Calculated properties

Within DFT (LDA), massicot (plumbous oxide) (ε_biax = -1% in the (100) plane) is found to have an energy difference ΔE with respect to the unstrained lattice of 1.356 meV atom⁻¹ and a direction-averaged in-plane stress σ_ip (positive for tension) of -1.227 GPa. ordered Mg0.25Zn0.75Te in P-43m, cubic (ε_biax = +3% in the (110) plane) was studied in MACE-MPA-0+D3(BJ) (machine-learned potential), where its energy difference ΔE with respect to the unstrained lattice equals 13.39 meV atom⁻¹ and its direction-averaged in-plane stress σ_ip (positive for tension) equals 2.367 GPa. Within DFT-r2SCAN, zinc-blende indium mononitride (under uniaxial strain of +2.4% in the [111] direction, other dimensions fixed) is found to have an energy difference ΔE with respect to the unstrained lattice of 6.600 meV atom⁻¹ and a uniaxial stress (tension positive) of 5.880 GPa. Ag3Al2GaLi3Sc3 in Imm2, orthorhombic (ε_biax = -0.5% in the (001) plane) was studied in DFT-r2SCAN, where its energy difference ΔE with respect to the unstrained lattice equals 0.292 meV atom⁻¹ and its direction-averaged in-plane stress σ_ip (positive for tension) equals -0.563 GPa. thortveitite-type Sc2Ge2O7 in C2/m (-3% biaxial strain in the (100) plane) was studied in DFT-r2SCAN, where its energy difference ΔE with respect to the unstrained lattice equals 14.16 meV atom⁻¹ and its direction-averaged in-plane stress σ_ip (positive for tension) equals -6.077 GPa. Within DFT-r2SCAN, GeRb2Se4Zn in I-42m, tetragonal (ε_biax = -3% in the (100) plane) is found to have an energy difference ΔE with respect to the unstrained lattice of 11.12 meV atom⁻¹ and a direction-averaged in-plane stress σ_ip (positive for tension) of -2.178 GPa. Within Stillinger-Weber (force field), Cd2HgZnSe3S in Pmm2 (+2.4% biaxial strain in the (001) plane) is found to have an energy difference ΔE with respect to the unstrained lattice of 8.019 meV atom⁻¹ and a direction-averaged in-plane stress σ_ip (positive for tension) of 2.026 GPa. Within SevenNet-l3i5 (machine-learned potential), strontium orthogermanate (Sr2GeO4) in Ama2, orthorhombic (ε_biax = -2% in the (010) plane) is found to have an energy difference ΔE with respect to the unstrained lattice of 3.692 meV atom⁻¹ and a direction-averaged in-plane stress σ_ip (positive for tension) of -1.847 GPa. ordered Sn0.5Ge0.5Se0.75Te0.25 in Pm, monoclinic (ε_[010] = +1.5%, uniaxial) was studied in rVV10, where its energy difference ΔE with respect to the unstrained lattice equals 0.770 meV atom⁻¹ and its uniaxial stress (tension positive) equals 0.570 GPa. barium zirconium oxide (BaZrO3) in I4/mcm, tetragonal (+3% biaxial (001) strain at constant perpendicular cell length) was studied in DFT-r2SCAN (remark: doubtful), where its energy difference ΔE with respect to the unstrained lattice equals 30.24 meV atom⁻¹ and its direction-averaged in-plane stress σ_ip (positive for tension) equals 10.10 GPa. Within GFN1-xTB (tight binding), the titanium nitride Ti4N3 in Cmmm, orthorhombic (ε_[010] = -0.75%, uniaxial) is found to have an energy difference ΔE with respect to the unstrained lattice of 0.456 meV atom⁻¹ and a uniaxial stress (tension positive) of -1.000 GPa. Within r2SCAN+D3(BJ), ordered KLiSe0.5Te0.5 in P4mm, tetragonal (ε_[110] = +1.2%, uniaxial) is found to have an energy difference ΔE with respect to the unstrained lattice of 0.535 meV atom⁻¹ and a uniaxial stress (tension positive) of 0.534 GPa. Within rigid-ion Morse (force field), Ruddlesden–Popper Sr3Ti2O7 in I4/mmm (+2.25% shear strain between [100] and [001]) is found to have an energy difference ΔE with respect to the unstrained lattice of 1.297 meV atom⁻¹ and a tangential stress of 1.405 GPa. ordered Mg0.5Zn0.5O in P3m1, trigonal (ε_biax = -1% in the (0001) plane) was studied in PET-OMat-S (machine-learned potential), where its energy difference ΔE with respect to the unstrained lattice equals 1.510 meV atom⁻¹ and its direction-averaged in-plane stress σ_ip (positive for tension) equals -1.998 GPa. Within PET-OMat-S (machine-learned potential), ZnO in F-43m (+3% uniaxial strain along [001]) is found to have an energy difference ΔE with respect to the unstrained lattice of 2.379 meV atom⁻¹ and a uniaxial stress (tension positive) of 2.106 GPa. PdSe2 in Pbca (+1% uniaxial strain along [100]) was studied in DFT-PBEsol, where its energy difference ΔE with respect to the unstrained lattice equals 0.034 meV atom⁻¹ and its uniaxial stress (tension positive) equals 0.275 GPa. ordered Mg0.25Cd0.75S0.25Se0.75 in R3m, rhombohedral (ε_biax = +2% in the (0001) plane) was studied in DFT-r2SCAN, where its energy difference ΔE with respect to the unstrained lattice equals 6.018 meV atom⁻¹ and its direction-averaged in-plane stress σ_ip (positive for tension) equals 1.739 GPa. Within optB88-vdW, ordered Sc0.25Ga0.5Al0.25N in P-4m2, tetragonal (ε_biax = -2% in the (110) plane) is found to have an energy difference ΔE with respect to the unstrained lattice of 6.658 meV atom⁻¹ and a direction-averaged in-plane stress σ_ip (positive for tension) of -4.450 GPa. the scandium aluminum nitride Sc2AlN3 in Immm, orthorhombic (under uniaxial strain of -1.5% in the [001] direction, other dimensions fixed) was studied in PET-MAD-S 1.6+D3(BJ) (machine-learned potential), where its energy difference ΔE with respect to the unstrained lattice equals 3.600 meV atom⁻¹ and its uniaxial stress (tension positive) equals -7.712 GPa. Within DFT-r2SCAN, InGaPAs in P3m1 (+1.6% biaxial strain in the (10-10) plane, other dimensions held) is found to have an energy difference ΔE with respect to the unstrained lattice of 6.361 meV atom⁻¹ and a direction-averaged in-plane stress σ_ip (positive for tension) of 2.531 GPa. Mg7S2Se3Te2 in R3m (+2% biaxial strain in the (0001) plane, other dimensions held) was studied in MACE-MPA-0 (machine-learned potential), where its energy difference ΔE with respect to the unstrained lattice equals 7.327 meV atom⁻¹ and its direction-averaged in-plane stress σ_ip (positive for tension) equals 2.019 GPa. Within DFT-PBEsol, ordered Si0.5Sn0.5 in P-6m2, hexagonal (ε_biax = +2% in the (0001) plane) is found to have an energy difference ΔE with respect to the unstrained lattice of 9.014 meV atom⁻¹ and a direction-averaged in-plane stress σ_ip (positive for tension) of 2.590 GPa. zinc-blende cadmium(II) sulfide in F-43m, cubic (ε_[111] = -0.75%, uniaxial) was studied in DFT-r2SCAN, where its energy difference ΔE with respect to the unstrained lattice equals 0.369 meV atom⁻¹ and its uniaxial stress (tension positive) equals -0.500 GPa. ordered CuIn0.5Al0.5S2 in I-42m, tetragonal (under uniaxial strain of -4.5% in the [001] direction, other dimensions fixed) was studied in r2SCAN+D3(BJ)-ATM, where its energy difference ΔE with respect to the unstrained lattice equals 13.88 meV atom⁻¹ and its uniaxial stress (tension positive) equals -5.201 GPa. BeS3Te2Zn4 in R3m, rhombohedral (ε_biax = +1% in the (10-10) plane) was studied in PET-OMat-S (machine-learned potential), where its energy difference ΔE with respect to the unstrained lattice equals 1.430 meV atom⁻¹ and its direction-averaged in-plane stress σ_ip (positive for tension) equals 1.020 GPa. CaKO4RbSn in P2/m, monoclinic (ε_biax = +3% in the (001) plane) was studied in DFT-PBEsol (remark: doubtful: two programs disagree under PBEsol), where its energy difference ΔE with respect to the unstrained lattice equals 15.74 meV atom⁻¹. the cesium sodium indium iodide Cs2NaInI4 in P2/m, monoclinic (ε_biax = +2% in the (001) plane) was studied in MACE-MPA-0 (machine-learned potential), where its energy difference ΔE with respect to the unstrained lattice equals 1.653 meV atom⁻¹ and its direction-averaged in-plane stress σ_ip (positive for tension) equals 0.236 GPa. Within HSEsol, intermetallic AgCu8 in I4/mmm, tetragonal (ε_biax = +2.4% in the (001) plane) (remark: doubtful) is found to have an energy difference ΔE with respect to the unstrained lattice of 3.260 meV atom⁻¹. AuSiAs in R3m (-3% uniaxial strain along [11-20]) was studied in DFT-r2SCAN, where its energy difference ΔE with respect to the unstrained lattice equals 7.029 meV atom⁻¹ and its uniaxial stress (tension positive) equals -3.411 GPa. rhombohedral perovskite lanthanum aluminum oxide (ε_[0001] = +1.6%, uniaxial) was studied in DFT-PBEsol, where its energy difference ΔE with respect to the unstrained lattice equals 3.080 meV atom⁻¹ and its uniaxial stress (tension positive) equals 5.666 GPa. Within DFT (LDA), SnGe3SeTe3 in Pm (-1% biaxial strain in the (001) plane) is found to have an energy difference ΔE with respect to the unstrained lattice of 1.215 meV atom⁻¹ and a direction-averaged in-plane stress σ_ip (positive for tension) of -0.643 GPa. zinc-blende AlAs in F-43m (+0.75% biaxial strain in the (110) plane) was studied in DFT-r2SCAN, where its energy difference ΔE with respect to the unstrained lattice equals 1.293 meV atom⁻¹ and its direction-averaged in-plane stress σ_ip (positive for tension) equals 1.198 GPa.